First-principles data

1. diamond-cubic Ge, beryllium at a substitutional site, in its lowest form at each charge: hybrid DFT (HSE06) diagonal component of the isotropic elastic dipole tensor, P11 = P22 = P33 (charge state -2, EF at VBM, positive for lattice expansion) -4.4 eV